First-principles data

| Formula | Symmetry | Functional | Volume [Å³/atom] |
|---|---|---|---|
| TiTaTc₂ | No. 225 | DFT-r2SCAN | 15.4 |
| Ag₅Te₃ | No. 140 | r2SCAN+rVV10 | 24.4 |